Computed values

With r²SCAN ΔSCF on r²SCAN+rVV10 geometries, we obtain for a surface Mo atom (bonded to 10 Mo, and to N and Si of the adsorbate; 0.1 Å above the adsorbate-free surface's top heavy atom) beside reacted SiH3(NEt2) (split into C4H11NSi (on Mo) and 2 × H (on Mo)) on bare Mo(110) (coverage 0.89 per nm²) (remark: its lab check passed, but had no case like this; other products may be lower) an EB(Mo 3d5/2) (EF = 0, calibrated to one experimental line) of 227.88 eV, a XPS chemical shift of Mo 3d5/2 from the substrate component of -0.01 eV, a ΔBE_initial(Mo 3d5/2) vs. substrate peak of 0.09 eV and a Mo 3d5/2 XPS shift due to final-state effects, measured from the substrate's own peak of -0.10 eV.